DFT results

r²SCAN run on wurtzite CdTe (#186), +3% (11-20) biaxial strain, out-of-plane dimension fixed finished: strain energy = 16.88 meV per atom, mean in-plane stress (negative in compression) = 2.402 GPa
r²SCAN run on orthorhombic BAlAs2 (#25), +3% (001) biaxial strain, out-of-plane dimension fixed finished: strain energy = 21.58 meV per atom, mean in-plane stress (negative in compression) = 6.001 GPa
r²SCAN run on triclinic ordered AgTe0.25S1.75 (#1), biaxial ε∥ = +3.6%, (001) plane finished: strain energy = 8.851 meV per atom, mean in-plane stress (negative in compression) = 1.572 GPa
vdW-DF3-opt1 run on monoclinic SiSSe (#12), biaxial ε∥ = -3%, (001) plane (remark: doubtful: it relaxed to a cell whose proportions differ from the given one's by over 8%) finished: strain energy = 11.85 meV per atom, mean in-plane stress (negative in compression) = -2.605 GPa
Tersoff (force field) run on alpha-GaN, biaxial ε∥ = -1%, (10-10) plane finished: strain energy = 2.636 meV per atom, mean in-plane stress (negative in compression) = -3.768 GPa
PBEsol run on tetragonal ordered Cd0.6Hg0.4Se (#119), [100] axis strained uniaxially by +1% finished: strain energy = 0.365 meV per atom, uniaxial normal stress (compression negative) = 0.415 GPa
r2SCAN+D3(BJ)-ATM run on monoclinic OsRb2O2F4 (#12), strained +1.5% in shear between [010] and [100] finished: strain energy = 0.201 meV per atom, shear stress component = 0.266 GPa
r²SCAN run on monoclinic ordered Cs1.5Rb0.5LiP (#6), [100] axis strained uniaxially by -1.5% finished: strain energy = 0.178 meV per atom, uniaxial normal stress (compression negative) = -0.116 GPa
PBEsol run on cubic Zn4RhSc (#216), [001] axis strained uniaxially by +1.2% finished: strain energy = 1.344 meV per atom, uniaxial normal stress (compression negative) = 2.530 GPa
PBEsol run on trigonal PtLaSbO6 (#149), biaxial ε∥ = -1.6%, (0001) plane finished: strain energy = 5.460 meV per atom, mean in-plane stress (negative in compression) = -3.964 GPa
r2SCAN+D3(BJ) run on monoclinic ordered InTe0.5Se0.5 (#8), [010] axis strained uniaxially by +2% finished: strain energy = 1.612 meV per atom, uniaxial normal stress (compression negative) = 0.862 GPa
r²SCAN run on Mg2AsP7 (P1), -1% biaxial strain in the (001) plane finished: strain energy = 1.525 meV per atom, mean in-plane stress (negative in compression) = -1.224 GPa
SG4 run on rhombohedral ordered Sn0.2Ge0.8S0.2Se0.8 (#160), [0001] axis strained uniaxially by -3% (remark: doubtful: it relaxed to a cell whose proportions differ from the given one's by over 8%) finished: strain energy = 3.039 meV per atom, uniaxial normal stress (compression negative) = -1.506 GPa
HSE06 run on CsZn4BiAs2 (P4/mmm), -1% uniaxial strain along [001] finished: strain energy = 0.358 meV per atom, uniaxial normal stress (compression negative) = -0.407 GPa
SevenNet-l3i5 (machine-learned potential) run on Cd4Zn3S6Se (R3m), +1% biaxial strain in the (0001) plane finished: strain energy = 1.364 meV per atom, mean in-plane stress (negative in compression) = 0.901 GPa
PET-OMAD-S (machine-learned potential) run on rhombohedral ordered Sn0.875Si0.125 (#160), biaxial ε∥ = +1.5%, (11-20) plane finished: strain energy = 3.580 meV per atom, mean in-plane stress (negative in compression) = 1.161 GPa